[DFT (r2SCAN)] orthorhombic Pb2NiSr in Cmcm, orthorhombic, at 3 GPa: electronic DOS in a window of about ±0.2 eV centered on the Fermi energy = 0.543 states/eV per atom
[DFT (r2SCAN)] FeNiAs in P-62m, spins up-up-down: electronic DOS in a window of about ±0.2 eV centered on the Fermi energy = 0.491 states/eV per atom, degree of spin polarisation around E_F = -10.62 %, largest atomic spin magnetic moment = 2.922 Bohr magnetons
[DFT (r2SCAN)] orthorhombic CuRhLu2Ge4 in Amm2, orthorhombic, -3% uniaxial strain along [010], other dimensions held: electronic DOS in a window of about ±0.2 eV centered on the Fermi energy = 0.264 states/eV per atom, strain energy = 7.697 meV atom⁻¹, stress along the uniaxial loading direction (positive for tension) = -4.104 GPa
[HSE12+SOC] tetragonal CoMo2 in I4/mcm, tetragonal: electronic DOS in a window of about ±0.2 eV centered on the Fermi energy = 0.555 states/eV per atom